Simulation summary

At the r2SCAN+rVV10 level, monoclinic S6 Ti1 Tl2 Y2 (space group C2/m) shows an E above hull of 47 meV/atom, a cohesive energy of 4.97 eV atom⁻¹, a mass per unit volume of 4.88 g cm⁻³ and a DFT+SOC formation energy of -1.601 eV atom⁻¹.
According to r2SCAN shifted to the HSE06 gap, trigonal Cs3 O8 P2 Pm1 (space group P-3m1) (remark: 4f levels left out) has an optical absorption edge at 1 μm⁻¹ (direct transitions only) of 6.56 eV, a calculated onset–gap separation (E_onset − E_gap) of 0.16 eV, an optical absorption edge at 10 μm⁻¹ (direct transitions only) of 7.08 eV, a direct absorption coefficient at 589 nm of 0.00 per μm and a theoretical maximum power conversion efficiency of a 0.5 μm thick solar cell from direct absorption of 0.0 %.
At the r²SCAN level, rhombohedral Pa1 Pt2 Zn1 (space group R-3m) shows a 6d-projected electron count per Pa site in the occupied bands of 3.3, a centre of gravity of the occupied Pa 6d states with respect to the Fermi energy of -3.41 eV, a 5f-projected electron count per Pa site in the occupied bands of 1.7, a centre of gravity of the occupied Pa 5f states with respect to the Fermi energy of -1.67 eV, a 5d-projected electron count per Pt site in the occupied bands of 8.9 and a centre of gravity of the occupied Pt 5d states with respect to the Fermi energy of -3.89 eV.
According to r²SCAN, tetragonal B12 Sc1 Y1 (space group P4/mmm) has a real part of the relative permittivity at 633 nm of 3.8 and an imaginary part of the dielectric function at 633 nm of 2.1.